Computed values

Ruddlesden–Popper Zr₂Ba₃O₇, interstitial H atom (Hᵢ) / the study of a defect in HSE06 (with r2SCAN's lattice and size correction) / H_i donor depth below the CBM, calculated with the HSE06 hybrid functional 1.32 eV / HSE06 acceptor ionisation energy of the defect, measured from the top of the valence band 3.36 eV / HSE06 energy separation between the deepest defect level and the nearest band edge 1.32 eV / E_f(H_i⁺, E_F = E_VBM) from HSE06 referenced to H₂(g) -1.86 eV
beryllium zirconium oxide (Be₃Zr₂O₇) (#113), interstitial H atom (Hᵢ) / the study of a defect in HSE06 (with r2SCAN's lattice and size correction) / H_i donor depth below the CBM, calculated with the HSE06 hybrid functional 1.65 eV / HSE06 acceptor ionisation energy of the defect, measured from the top of the valence band 3.76 eV / HSE06 energy separation between the deepest defect level and the nearest band edge 1.65 eV / E_f(H_i⁺, E_F = E_VBM) from HSE06 referenced to H₂(g) -1.96 eV
Pb3LaMo4O15N (P1), interstitial H / the study of a defect in HSE06 (with r2SCAN+rVV10's lattice and size correction) / H_i donor depth below the CBM, calculated with the HSE06 hybrid functional 0.71 eV / HSE06 acceptor ionisation energy of the defect, measured from the top of the valence band 3.37 eV / HSE06 energy separation between the deepest defect level and the nearest band edge 0.71 eV / E_f(H_i⁺, E_F = E_VBM) from HSE06 referenced to H₂(g) -1.50 eV
alpha-lithium gallium oxide (#166), interstitial H atom (Hᵢ) / the study of a defect in HSE06 (with r2SCAN+rVV10's lattice and size correction) / H_i donor depth below the CBM, calculated with the HSE06 hybrid functional 0.92 eV / HSE06 acceptor ionisation energy of the defect, measured from the top of the valence band 5.14 eV / HSE06 energy separation between the deepest defect level and the nearest band edge 0.92 eV / E_f(H_i⁺, E_F = E_VBM) from HSE06 referenced to H₂(g) -1.86 eV
beryllium tungsten nitride (Be₃WN₄) (#31), interstitial H atom (Hᵢ) / the study of a defect in HSE06 (with r2SCAN+rVV10's lattice and size correction) / H_i donor depth below the CBM, calculated with the HSE06 hybrid functional 0.78 eV / HSE06 acceptor ionisation energy of the defect, measured from the top of the valence band 3.97 eV / HSE06 energy separation between the deepest defect level and the nearest band edge 0.78 eV / E_f(H_i⁺, E_F = E_VBM) from HSE06 referenced to H₂(g) -1.11 eV
Al₂Ge₅O₁₃ (#15), interstitial H atom (Hᵢ) / a hydrogen-like model (on r2SCAN+rVV10's band mass) (remark: a hydrogen-like estimate) / H_i donor depth below the CBM, calculated with the HSE06 hybrid functional 0.03 eV / HSE06 energy separation between the deepest defect level and the nearest band edge 0.03 eV
O3-ScNaO₂, interstitial H atom (Hᵢ) / the study of a defect in HSE06 (on r2SCAN+rVV10's structures) / H_i donor depth below the CBM, calculated with the HSE06 hybrid functional 1.57 eV / HSE06 acceptor ionisation energy of the defect, measured from the top of the valence band 4.26 eV / HSE06 energy separation between the deepest defect level and the nearest band edge 1.57 eV